Computed values

* glassy InGaZnO4, O atom (neighbours Ga at 1.94 Å (which has 3 O), Zn at 1.97 Å (4 O), In at 2.12 Å (5 O), Zn at 2.14 Å (4 O); 3.43 Å from the defect) at an O vacancy holding one H (charge 0; as H on metal; the missing O was bonded to 1 Ga and 2 Zn; nearest metals Ga at 1.9 Å, Zn at 1.9 Å, Zn at 2.2 Å, Zn at 3.4 Å and Ga at 3.8 Å): LAK on r2SCAN geometries (remark: a learned potential made the glass; it may ionize in a larger cell; this form is never the stable one in HSE06) net s spin on the atom (in its PAW sphere) 0.012 electrons, net p spin on the atom (in its PAW sphere) 0.061 electrons